Simulation summary

Calculations on MoAl (P4/nmm) with r2SCAN+SOC yield a calculated band gap of 0.0 eV.

Calculations on the HfFeGe(001) surface (P4/nmm) (18.7 Å thick film) with HSE06 yield a calculated band gap of 0.0 eV.

Calculations on the (010) surface of Ti2Pt3 (Cmcm) (9.5 Å film) with HSE06 yield a calculated band gap of 0.0 eV.

Calculations on SnSi5N8 (F-43m) with QSGW yield a calculated band gap of 5.3 eV.

With evGW0@r2SCAN, we obtain for a nanosheet of orthorhombic SiAs2 (number of layers: 1) a calculated band gap of 2.7 eV.

With sX-LDA, we obtain for IrAl3 (Pnma) a calculated band gap of 0.0 eV.

With DD-PBE0, we obtain for Li2BaSrP2 (C2/m) a calculated band gap of 1.5 eV.

Calculations on CaCoMnGe2 (I-4m2) with r2SCAN (remark: doubtful) yield a calculated band gap of 0.0 eV.

With r2SCAN+D3(BJ), we obtain for Po3Bi2 (R-3m) a calculated band gap of 0.0 eV.

With r2SCAN, we obtain for the Pt3S2Se2Te2(010) surface (Cm) (3.8 Å thick film) a calculated band gap of 0.6 eV.

Calculations on Pb8Te (I4/mmm) with HSEsol yield a calculated band gap of 0.0 eV.

Calculations on the ScAgSn(11-20) surface (P-6m2) (11.7 Å thick film) with vdW-DF yield a calculated band gap of 0.0 eV.

With HSE06, we obtain for Sc3NiZn2 (P4/mmm) a calculated band gap of 0.0 eV.

With HSE06, we obtain for ScInTiZnN (Pmmm) a calculated band gap of 0.0 eV.

With r2SCAN, we obtain for SrPd (C2/m) a calculated band gap of 0.0 eV.

With HSE06, we obtain for the SrGeF6(110) surface (Fm-3m) (8.9 Å thick film) a calculated band gap of 6.7 eV.

With HSE06, we obtain for the Ca6AuSb2(10-10) surface (P-62m) (14.2 Å thick film) a calculated band gap of 0.0 eV.

With DD-r2SCANH, we obtain for CsRbNiCl5 (Imm2) a calculated band gap of 2.3 eV.

With r2SCAN, we obtain for the SrRuP(100) surface (P4/nmm) (6.0 Å thick film) a calculated band gap of 0.0 eV.

With HSE06, we obtain for a (100) film of ZrTiAs (about 8 Å thick, with Ta for the outermost Ti) a calculated band gap of 0.0 eV.

Calculations on a slab model of the (110) surface of CaZnIn4 (roughly 13 angstroms thick, using the ordered phase's crystallographic axes, outermost calcium atoms replaced by strontium) with HISS yield a calculated band gap of 0.0 eV.

Calculations on YScNb2O8 (I-4) with PBEsol yield a calculated band gap of 3.5 eV.

With HISS, we obtain for the LiBeAs(11-20) surface (P6_3mc) (7.7 Å thick film) a calculated band gap of 1.8 eV.

With HISS, we obtain for Cu2NiSn (P4/nmm) a calculated band gap of 0.0 eV.